HZO (HfZrO<sub>4</sub>) [Pc], substitutional Ga on the Hf site adjacent to substitutional Ga on the Hf site (Ga<sub>Hf</sub>–Ga<sub>Hf</sub>), ordered alloy phase | HSE06 hybrid DFT (remark: the host may rearrange around Ga_Hf–Ga_Hf(0)) | metastable charge-state transition level (0/-) referenced to the VBM 2.04 eV | metastable charge-state transition level (0/-) under the CBM 3.54 eV
zinc selenide (ZnSe), substitutional Cl on the Se site adjacent to a Se vacancy (Cl<sub>Se</sub>–V<sub>Se</sub>) | HSE06 hybrid DFT (remark: the host may rearrange around Cl_Se–v_Se(+1)) | metastable charge-state transition level (2+/+) referenced to the VBM 0.47 eV | metastable charge-state transition level (2+/+) under the CBM 1.94 eV